DFT results

compound	space group	functional	calculated band gap [eV]
Zn₃SeS₂	Cc	HSE06	2.9